Task: estimate the r2SCAN meta-GGA result for a thin (10-10)-oriented layer of RbVBr3 (thickness: approx. 13 Å).
Answer: total magnetic moment per atom 0.60 μ_B/atom

Task: estimate the DFT (PBEsol) result for a (010) film of Mn2Rh3Ge (about 13 Å thick (on the ordered crystal's own axes)).
Answer: total magnetic moment per atom 1.42 μ_B/atom

Task: estimate the HSE12s result for the (100) face of layered perovskite Sr2VO4 (7.6 Å slab).
Answer: total magnetic moment per atom 0.14 μ_B/atom

Task: estimate the r2SCAN meta-GGA result for NiV2F12 (space group P-1).
Answer: total magnetic moment per atom 0.13 μ_B/atom

Q: What does HSE06 hybrid DFT give for the (0001) face of NpBr3 (space group P63/m) (6.5 Å slab)?
A: The total magnetic moment per atom is 1.00 μ_B/atom.

Task: estimate the r2SCAN+rVV10 result for an isolated sheet of H2CoO2 (space group P-3m1) (1 ML).
Answer: total magnetic moment per atom 0.60 μ_B/atom

Q: What does r2SCAN meta-GGA give for FePtNi2 (space group Pm)?
A: The total magnetic moment per atom is 1.25 μ_B/atom.

Q: What does HSE06 hybrid DFT give for a (100) film of RhCo2Pt (about 7 Å thick, with Ni for the outermost Co)?
A: The total magnetic moment per atom is 1.10 μ_B/atom.

Task: estimate the BLYP+SOC result for the (001) face of MnSi2 (space group I4/mmm) (3.7 Å slab).
Answer: total magnetic moment per atom 0.96 μ_B/atom

Q: What does r2SCAN meta-GGA give for FeCo4Al3 (space group P4/mmm)?
A: The total magnetic moment per atom is 0.68 μ_B/atom.

Task: estimate the HSE03 result for the (010) face of FeCo3Ge (space group Cmcm) (14.1 Å slab).
Answer: total magnetic moment per atom 1.58 μ_B/atom

Task: estimate the DFT (PBEsol) result for the (11-20) surface of CoNiAl6 (space group R3m) (4.1 Å film).
Answer: total magnetic moment per atom 0.21 μ_B/atom